compound; space group; system; theory; remark; result
bare Mo(110); -; "reaction Ru(EtCp)2 → C14H17Ru* + H* (by C-H scission; Ru(EtCp)2 = bis(ethylcyclopentadienyl)ruthenium), 1.12 nm² cell"; r2SCAN+rVV10; not checked against measurements; reaction energy (from the separated reactants to the adsorbed products, with the surface annealed) -4.32 eV
monoclinic ZrO2; P21/c; interstitial Ag; r2SCAN with HSE06 band edges; "a lower state may be missing; less sure for a partly filled d or f shell; an unsure finite-size correction; the host's gap may be too narrow"; "transition level above valence band (+3/+2) 1.39 eV; transition level below conduction band (+3/+2) 3.82 eV"
reaction Ir(cod)* → Ir(cyclo[CCH2CH2CHCHCH2CH2CH])* + H* on Ir(211); -; cod: 1,5-cyclooctadiene; rev-vdW-DF2; this method missed its lab check; activation barrier from the adsorbed reactant 0.16 eV
gas-phase dissociation Ga(allyl)⁺ → Ga⁺ + allyl; -; -; ωB97M-V//ωB97X-D3(BJ); not checked against measurements; dissociation energy at 0 K 0.91 eV
second intermediate in the aqueous oxidation of the Si-Si bond of Si(OSiH3)(SiH3)2-SiH3 (a cluster model of silicon under its native oxide) by HO2⁻; -; "3 further explicit waters, etchant at 1 mol/L, multistep oxidation; at this point: adduct"; B3LYP-D4/C-PCM; -; Si-Si distance (bond to the leaving group) 2.357 Å
ZnTe; F-43m; W on Zn's site, in the growth that favours it most, with chemical potentials relative to the elements of 0 eV for W and -0.9 eV for Zn; r2SCAN+rVV10 with HSE06 band edges; not checked against measurements; "formation energy with Fermi level at valence band top (charge +3) 2.55 eV; formation energy with Fermi level at valence band top (charge +2) 2.00 eV; formation energy with Fermi level at valence band top (charge +1) 2.63 eV; formation energy with Fermi level at valence band top (charge 0) 3.90 eV; formation energy with Fermi level at valence band top (charge -1) 5.76 eV; formation energy with Fermi level at valence band top (charge -2) 8.06 eV"
clean TiN(100); -; "reaction [C2H5O]* + Ru(tmm)(CO)3 → [C2H5O]Ru(tmm)(CO)2* + CO (Ru(tmm)(CO)3 = tricarbonyl(trimethylenemethane)ruthenium) at a full inhibitor layer of ethanol (bound by EtOH → C2H5O* + ½ H2; 6.7 per nm²), 1.78 nm² cell, gas at 10 Pa"; transition-state theory on r2SCAN+rVV10; "not checked against measurements; from a constrained structure, not a true saddle; its electronic state is in doubt; with estimated vibrations"; "log10 of the prefactor of the reaction from the adsorbed state in s⁻¹ (250 °C) 11.3; log10 of the rate constant of the reaction from the adsorbed state in s⁻¹ (250 °C) -38.5"
Si(110), with one H on each top Si atom; -; "etch step (*Si)SiF3 + H2O(g) → *SiH + SiF3(OH)(g) (H2O breaking the last Si-Si back bond; once the site has reacted with 2 HF), 1.25 nm² cell"; transition-state theory on HSE06-D3(BJ)//r2SCAN+rVV10; r2SCAN+rVV10 missed its lab check on barriers; "log10 of the rate of crossing the barrier in s⁻¹ (from the gas at 1 Torr, per free site, 25 °C) -14.6; log10 of the rate of crossing the barrier in s⁻¹ (from the gas at 1 Torr, per free site, 250 °C) -7.6; log10 of the rate of crossing the barrier in s⁻¹ (from the gas at 1 Torr, per free site, 600 °C) -3.7; log10 of the rate constant of crossing the barrier in s⁻¹ (from the adsorbed state, 25 °C) -8.7"
gaseous SiCl2I; -; name: dichloroiodosilyl radical; CCSD(T)//ωB97X-D3(BJ); not checked against measurements; "vertical ionization energy 8.60 eV; vertical electron affinity 2.08 eV; adiabatic electron affinity 3.06 eV; anion vertical detachment energy 3.72 eV"
gas-phase reaction Rh(Me-amd)(CO)2 + NH3 → Rh(NH2)(CO)2 + HMe-amd; -; Me-amd: N,N'-dimethylacetamidinato; transition-state theory on CCSD(T)//PBE0-D3(BJ); "not checked against measurements; the saddle lies below the separated products; the reactants first form a complex; the barrier from the reactants' complex may be much higher"; "log10 of the rate per molecule in s⁻¹ under 100 Pa of the co-reactant (200 °C) -6.7; log10 of the rate per molecule in s⁻¹ under 100 Pa of the co-reactant (300 °C) -3.9; log10 of the rate per molecule in s⁻¹ under 100 Pa of the co-reactant (400 °C) -2.0"
the gas-phase dissociative ionization e⁻ + SO2H2 → HSO2 + H⁺ + 2 e⁻; -; -; CCSD(T)//ωB97X-D3(BJ); not checked against measurements; thermochemical threshold energy at 0 K 16.61 eV
near-interface arsenic dangling bond (backed by two gallium atoms and one aluminum atom) in a stack of Al₂O₃ on arsenic-terminated GaAs(001); -; 1.0 Å into the GaAs from interface 2, the lower As-terminated (001) face of GaAs against Al2O3, total charge 0, reaction: As• + H2 → As-H + H; r2SCAN + harmonic transition-state theory; "one path at one site in one model; the released atom ends up bonded, not free; only H's modes are counted, with one too many at the saddle; no tunnelling; not checked against measurements"; "kinetic isotope effect on the forward rate, hydrogen over deuterium (at 125 °C) 2.0; kinetic isotope effect on the forward rate, hydrogen over deuterium (at 400 °C) 1.6"
amorphous SiO₂ with 4.1×10¹⁴ OH/cm²; -; "tetrakis(dimethylamido)hafnium adsorbed on a full inhibitor layer of HCOOH (bound by HCOOH + OH* → CHO2* + H2O; 4.1 per nm²), less one molecule per cell,, 1.45 nm² cell"; ωB97M-V//r2SCAN+rVV10; "not checked against measurements; one patch of a glass that a learned potential made; the slab has a lower form"; molecular adsorption energy (negative if bound) -1.18 eV
gaseous tetraethylgermane (GeEt4); -; "C atom (bonded to 3 H and C; one of 4 alike), isolated molecule"; PBEsol ΔSCF on r2SCAN+rVV10 geometries; -; "core-level C 1s binding energy (from the vacuum level, calibrated to one measured line) 290.37 eV; core-level C 1s binding-energy shift (relative to C bonded to 4 H in gaseous CH4) -0.47 eV"
gaseous XeF2; -; name: xenon difluoride; ωB97M-V//ωB97X-D3(BJ); -; "F 2p share of the extra electron's orbital in the relaxed anion 65 %; Xe 5p share of the extra electron's orbital in the relaxed anion 33 %; root-mean-square radius of the extra electron's orbital in the relaxed anion 1.6 Å"
non-crystalline In–Ga–Zn oxide with [In]:[Ga]:[Zn] = 10:1:1; -; "O atom (bonded to 3 In and 1 Zn; 2.79 Å from the defect) at interstitial H (charge -1; as H on metal; nearest metals In at 1.9 Å, In at 1.9 Å, In at 2.4 Å, Zn at 2.7 Å and In at 3.0 Å)"; DFT-r2SCAN; "such values missed their lab check; a learned potential made the glass; usually not the lowest form at this charge"; "quadrupole coupling C_Q of ¹⁷O 1.63 MHz; field-gradient asymmetry η 0.57"
Σ3 (112) symmetric tilt grain boundary about the [1-10] axis in CsCl-type NiAl, with Ag substituting for Ni; -; 4.98 solute atoms per nm²; PBEsol + Landauer transport; "the same calculation in r2SCAN missed its lab check on pure metals' clean boundaries; the solute changed the boundary's structure; may not be converged"; "specific resistance added to the clean boundary's 0.040 fΩ m²; specific resistance 0.321 fΩ m²; mean electron reflection probability 25.2 %; Landauer conductance per area 0.7857 ×10¹⁵ S/m²"
H at an O vacancy site in amorphous In Zn oxide with In and Zn in the atomic ratio 1:2; -; charge +1, with H bonded to Zn at 1.66 Å, Zn at 1.67 Å, and 2.50 Å from the nearest O; DFT-r2SCAN; "a learned potential made the glass; this method's wavenumbers just missed their lab check"; "highest harmonic wavenumber of H 1631 cm-1; Bader charge of H -0.44 e"
gaseous MoF(OH); -; name: fluoro(hydroxo)molybdenum; ωB97X-D3(BJ); -; "harmonic wavenumber (mode 1 of 6 in ascending order) 127 cm-1; harmonic wavenumber (mode 2 of 6 in ascending order) 407 cm-1; harmonic wavenumber (mode 3 of 6 in ascending order) 635 cm-1; harmonic wavenumber (mode 4 of 6 in ascending order) 642 cm-1; harmonic wavenumber (mode 5 of 6 in ascending order) 690 cm-1; harmonic wavenumber (mode 6 of 6 in ascending order) 3872 cm-1"
low-density a-InGaZnO₄ (ρ = 5.53 g/cm³); -; "In atom (bonded to 5 O; 3.68 Å from the defect) at interstitial H (charge -1; as H on metal; nearest metals Zn at 1.8 Å, In at 1.9 Å, Zn at 2.5 Å, Ga at 2.8 Å and In at 3.1 Å)"; HSE06 on r2SCAN geometries; "such values missed their lab check, which had only other elements; a learned potential made the glass; usually not the lowest form at this charge; the sign means little, as η is near 1"; quadrupole coupling C_Q of ¹¹⁵In 129 MHz
non-crystalline In–Ga–Zn oxide with [In]:[Ga]:[Zn] = 1:1:2; -; Zn atom (bonded to 4 O at 1.93 to 2.09 Å) (the higher in coupling of 2 such), defect-free, quenched sample 6; HSE06 on r2SCAN geometries; "such values missed their lab check; a learned potential made the glass"; quadrupole coupling C_Q of ⁶⁷Zn 31.9 MHz
bare (0001) face of ruthenium; -; inhibitor layer of butyltrihydroxysilane (bound by Si(nBu)(OH)3 → SiC4H11O3* + ½ H2), 1.57 nm² cell; r2SCAN+rVV10; this method missed its lab check on layers' densities and losses; "reaction energy per added molecule (from 0 to 0.6 per nm²) -1.85 eV; reaction energy per added molecule (from 0.6 to 1.3 per nm²) -2.12 eV; reaction energy per added molecule (from 1.3 to 1.9 per nm²) -2.71 eV; reaction energy per added molecule (from 1.9 to 2.5 per nm²) -2.33 eV; reaction energy per added molecule (from 2.5 to 3.2 per nm²) -2.42 eV; reaction energy per added molecule (from 3.2 to 3.8 per nm²) -2.84 eV"
monoclinic hafnia; P2₁/c, #14; N_O–C_O, charge +3, at a 3-fold site of O, C1 symmetry, local vibrational mode: the only one, mainly a stretch of N-C; DFT-r2SCAN; -; "share of the mode's kinetic energy (on the defect's C) 0.55; share of the mode's kinetic energy (on the defect's N) 0.45"
the reaction H2O* → OH* + H* on Si-terminated Mo3Si(110); -; -; harmonic transition-state theory on optB88-vdW//rev-vdW-DF2; the same calculation in rev-vdW-DF2 missed its lab check on barriers; "log10 of the forward rate constant in s⁻¹ (200 °C) 4.3; log10 of the forward rate constant in s⁻¹ (300 °C) 5.7; log10 of the forward rate constant in s⁻¹ (400 °C) 6.8; log10 of the backward rate constant in s⁻¹ (300 °C, per site at unit coverages) 2.5; log10 of the reaction probability per collision from the gas (300 °C) -5.0"